Computed values

Compound  Space group  Case  Method  Remark  Result
[NbF$_4$(OH)(H$_2$O)] species in an aqueous medium  -  distorted octahedral coordination, spin singlet  B3LYP-D4/C-PCM with no outer waters  -  O-H bond distance (most positive H) 0.969 angstrom; ZPE 117.3 kJ/mol; ligancy of Nb 6
4H-SiC  P63mc  Hf on Si's site, 4H polytype, quasi-cubic (k) Si site, neutral, averaged over directions  HSE06 (partly with r2SCAN force constants) + T-matrix and Boltzmann transport  the same calculation in r2SCAN missed its lab check; from a small supercell, whose images affect the defect strongly  defect concentration for a 10% reduction in lattice thermal conductivity at room temperature 9.7e+17 per cm³; defect concentration for a 50% reduction in lattice thermal conductivity at room temperature 2.7e+19 per cm³
reaction cyclo[CH2CH2CH2CHCHCH]* → chd* + H* on Si-terminated Mo3Si(110)  -  chd: 1,3-cyclohexadiene  rev-vdW-DF2  -  d(C–H) at the transition state for the bond being cleaved 1.55 angstrom; rigid-slab imaginary frequency at the first-order saddle point, given as a positive number 936 cm-1; net Bader charge of the adsorbate at the transition state -1.10 e; ZPE(TS) − ZPE(reactant state) -0.16 eV
La-Pd-Cd compound LaPdCd$_2$  No. 63  relaxed using the r2SCAN functional, a the shortest axis and b the longest  DFT-r2SCAN  -  average carrier speed at the Fermi level 5.46 ×10⁵ m/s
Ti$_3$AlC(001)–amorphous HfO$_2$–Ti$_3$AlC(001) junction  -  Ti atom (bonded to 1 O at 1.99 Å, 1 C at 2.10 Å and 3 Al at 2.75 to 3.11 Å; in the electrode's outer plane) in a stack  DFT-r2SCAN  one small model of the interface; the stack's own moments are left out  Ti Bader charge (ground state) 1.31 e
H interstitial near the amorphous Al$_2$O$_3$/amorphous InGaZnO$_4$ interface  -  5.2 Å from interface 2 in a-Al$_2$O$_3$, bonded to 1 O for q = +1 and to 3 Al for q = -1, E$_F$ at the VBM of a-InGaZnO$_4$, relative to H$_2$ molecules  HISS  one site in one model; not checked against measurements  E$_f$ (q = +1) -3.77 eV; E$_f$ (q = 0) 2.55 eV
Mo_5 on low-temperature (α) cristobalite SiO$_2$(101), 4.9 F·nm⁻²  -  lowest-energy flat-lying configuration  r2SCAN+rVV10  the flat form may be barely stable, or a saddle; its magnetic state differs between methods  shortest Mo-Mo distance in the cluster 2.16 angstrom; shortest bond length to surface F 2.69 angstrom; cluster net charge from Bader analysis 0.22 e; Hirshfeld-partitioned net spin moment on the supported cluster 5.8 μ_B; cluster–support adhesion energy, E$_{adh}$ (gas-phase cluster fixed in the adsorbed geometry as reference, positive for binding) 0.77 eV
reaction Ru(EtCp)* + O* → Ru* + cyclo[C(CH2CH3)CHCH(O)CHCH]* on Ru(10-11)  -  -  harmonic transition-state theory on optB88-vdW//rev-vdW-DF2  the same calculation in rev-vdW-DF2 missed its lab check on barriers; the path may rise further; only an estimate, as no saddle converged  log10 of the forward reaction rate per site in s⁻¹ at unit coverages and 200 °C -10.1; log10 of the forward reaction rate per site in s⁻¹ at unit coverages and 300 °C -6.4; log10 of the forward reaction rate per site in s⁻¹ at unit coverages and 400 °C -3.8; log10 k$_b$ (s⁻¹ per site, unit coverages) at 300 °C 4.8
ZnInGaO4  R3m  vacancy on O's site, ordered model, (3 Ga + 1 Zn)-coordinated O site, neutral, averaged over directions  HSE06 (partly with r2SCAN force constants) + T-matrix and Boltzmann transport  the same calculation in r2SCAN missed its lab check; the real, disordered material conducts heat much less well; a lower structure may have been missed; this charge state may not be the stable one  phonon thermal conductivity at room temperature and a defect density of 1 × 10¹⁷ cm⁻³ 25.4 W m⁻¹ K⁻¹; lattice thermal conductivity at room temperature for a defect concentration of 1 × 10¹⁸ cm⁻³ 25.3 W m⁻¹ K⁻¹; phonon contribution to the thermal conductivity at room temperature with 1 × 10¹⁹ defects per cm³ 24.8 W m⁻¹ K⁻¹; phononic thermal conductivity at room temperature with 1 × 10²⁰ defects per cubic centimeter 21.6 W m⁻¹ K⁻¹; lattice thermal conductivity κ$_L$ (300 K, 1e21 defects/cm³) 13.8 W m⁻¹ K⁻¹
N on O's site in amorphous In-Zn oxide (In:Zn = 1:1)  -  charge -1, as a nitride ion, with N bonded to Zn at 1.88 Å, Zn at 2.00 Å, In at 2.07 Å, In at 2.09 Å  DFT-r2SCAN  a learned potential made the glass; in a larger cell the conduction band may take its electrons  highest local vibrational mode frequency of the defect (harmonic, frozen host) 664 cm-1; Bader charge of that N -1.52 e
H-transfer step from adsorbed CH$_3$CHCHCH$_2$ to the Ir(111) surface, CH$_3$CHCHCH$_2$* → CH$_2$CHCHCH$_2$* + H*  -  -  rev-vdW-DF2  -  d(C–H) at the transition state for the bond being cleaved 1.49 angstrom; rigid-slab imaginary frequency at the first-order saddle point, given as a positive number 737 cm-1; net Bader charge of the adsorbate at the transition state -0.11 e; ZPE(TS) − ZPE(reactant state) -0.15 eV
Mo in place of one Ti atom 4.0 Å below the Al-terminated Al3Ti(110) surface  -  -  r2SCAN+rVV10 on rescaled rev-vdW-DF2 geometries  the same calculation in rev-vdW-DF2 missed its lab check on pure metals  ΔE$_{sub}$ (Mo from Mo(s), Ti to Ti(s)) 0.11 eV
free-standing (210) slab of antipolar orthorhombic (Pbca) ZrO$_2$ with 3 cation layers  -  indexing cell: 10.1 × 5.3 × 5.1 Å, adsorbates: none  r2SCAN+rVV10  not checked against measurements; it may have no barrier to the lower form; only metastable  average bond length of 2-fold coordinated O at the surface with the higher vacuum level 2.02 angstrom; mean net atomic charge from Bader analysis for oxygen bonded to 2 cations at the surface with the higher vacuum energy level -1.27 e; average bond length of 3-fold coordinated O at the surface with the higher vacuum level 2.18 angstrom; mean net atomic charge from Bader analysis for oxygen bonded to 3 cations at the surface with the higher vacuum energy level -1.33 e
cubic strontium titanium trioxide  -  Ti-site Y, growth conditions chosen to minimise the dopant's formation energy, chemical potentials of -8.04 eV (Y) and -8.87 eV (Ti) referenced to the elements  r2SCAN with HSE06 band edges  not checked against measurements  defect formation energy ΔH$_D$,q (q = +1, E$_F$ = E$_V$) 2.89 eV; defect formation energy ΔH$_D$,q (q = -1, E$_F$ = E$_V$) 2.89 eV; energy of defect formation with the Fermi level at the gap centre 1.23 eV
single-layer MoS$_2$ stacked on polar single-layer CuInP$_2$Se$_6$  -  (2×2) on (1×1), polar sheet strained to be commensurate, its out-of-plane polarisation away from the MoS$_2$ stacked on its non-Cu side  r2SCAN+rVV10  not checked against measurements  valence band maximum relative to the vacuum above (at Γ in the supercell's folded zone) -5.968 eV; VBM weight on layer 1 from the bottom 100 %; VBM weight on layer 2 from the bottom 0.00 %; lowest conduction band energy (at Γ of the folded supercell zone) minus the top vacuum energy -4.459 eV; wavefunction weight on layer 1 from the bottom at the conduction band edge E$_c$ 98 %; wavefunction weight on layer 2 from the bottom at the conduction band edge E$_c$ 2 %
hydrogenated amorphous silicon-carbon alloy (a-SiC:H) with 42 at.% H (model composition Si$_{40}$C$_{44}$H$_{60}$)  -  reaction Si-Si + H2 → Si-H + H-Si of one molecule with one Si-Si bond, at one 2.4 Å bond picked for a low transition state, with the attacked Si bonded to 3 C and 1 Si, and the leaving Si to 3 C and 1 Si at angles of 96°, 101° and 118° to the bond, at the transition state  r2SCAN+rVV10  the glass is a bond-switching model; other bonds change too; the highest of 2 saddles  net Bader charge of the silicon atom under attack 2.53 e; atoms-in-molecules (AIM) net charge of the leaving silicon 2.56 e; Bader charge of the molecule's attacking hydrogen -0.59 e; Bader charge q(H) of the transferred atom -0.46 e
gaseous GaMe(NCO)  -  name: (isocyanato)(methyl)gallium  ωB97M-V//ωB97X-D3(BJ)  -  Ga 4s character of the added electron's orbital in the geometry-optimised anion 33 %; Ga 4p character of the added electron's orbital in the geometry-optimised anion 28 %; C 2p character of the added electron's orbital in the geometry-optimised anion 22 %; proportion of the additional electron's orbital in the relaxed negative ion not described by the free atoms' occupied shells 6 %; RMS radius of the excess-electron orbital in the relaxed anion 2.1 angstrom
hydroxylated monoclinic HfO$_2$(-111) surface (2.3 terminal OH/nm², 2.3 bridging OH/nm²)  -  surface Hf atom (bonded to 6 O, and to N of the adsorbate; 1.8 Å below the adsorbate-free surface's top heavy atom; one of 2 alike) beside reacted Hf(NMe2)4 (split into C6H18HfN3 (on Hf and O) and C2H7N (with H from the slab, with no bond to the surface)), at a coverage of 0.76/nm²  r2SCAN+rVV10  other products may be lower  shortest Hf–O bond length 2.09 angstrom; maximum Hf–O bond length 2.27 angstrom; Hf–N(ads) bond length 2.35 angstrom
monoclinic As2Se3  P21/c  interstitial Ti, with the pure elements as reservoirs  rev-vdW-DF2 with HSE06 band edges  a lower state may be missing; not checked against measurements  energy of defect formation with the Fermi level at the gap centre -0.96 eV; lowest-formation-energy charge state at midgap 0.00 e
dissociative electron ionisation of an isolated AlCl3(OH2) molecule into AlCl2(OH2)⁺, atomic chlorine and 2 outgoing electrons  -  -  ωB97M-V//ωB97X-D3(BJ)  not checked against measurements  thermodynamic threshold energy at 0 K 11.52 eV
NH$_2$/NH-terminated amorphous Si$_3$N$_4$ (4.3 NH$_2$/nm², 4.3 NH/nm²)  -  reaction [C5H7O2]* + HfCl4 → Cl* + [C5H7O2]HfCl3 at a full inhibitor layer of acetylacetone (enol) (bound by Hacac + NH2* → C5H7O2* + NH3; 3.4 per nm²), less one molecule per cell,, 1.16 nm² of surface per supercell  HSE06-D3(BJ)//r2SCAN+rVV10  not checked against measurements; an unconfirmed saddle; its edge-sharing tetrahedra may be unusually reactive; one patch of a glass that a learned potential made; the slab has a lower form  E$_{TS}$ relative to the separated reactants 0.58 eV; energy barrier with respect to the adsorbed state 2.11 eV
gaseous MeSO3H  -  name: methanesulfonic acid  ωB97M-V//ωB97X-D3(BJ)  -  ionization energy without geometry relaxation 11.73 eV; adiabatic IE 10.85 eV
aqueous [In(C2O4)(OH)(H2O)3]  -  octahedral, singlet, ligand bound by 2 carboxyl O; ligand, in any protonation state: oxalate  B3LYP-D4/C-PCM with no outer waters  -  O-H bond distance (most positive H) 0.973 angstrom; ZPE 292.2 kJ/mol; ligancy of In 6
Zr-Be compound Zr$_2$Be$_{17}$  No. 166  r2SCAN-relaxed structure  DFT-PBEsol  -  ballistic conductance per unit area across the (0001) plane 0.421 ×10¹⁵ S/m²; ballistic conductance per unit area across the (10-10) plane 0.406 ×10¹⁵ S/m²; ballistic conductance per unit area across the (11-20) plane 0.396 ×10¹⁵ S/m²; ballistic conductance per unit area across the (10-11) plane 0.408 ×10¹⁵ S/m²